BAl2InN3P (space group Amm2) / HSE12s (remark: doubtful: it includes the strain energy of another functional's geometry) / mixing enthalpy with respect to Amm2 BAl₃N₃P and Amm2 BIn₃N₃P -21.07 meV per atom